DFT results

When BaSnO2 [P2_1/c] is calculated with PBEsol (remark: without LO-TO splitting), the top zone-centre optical mode is 581 1/cm.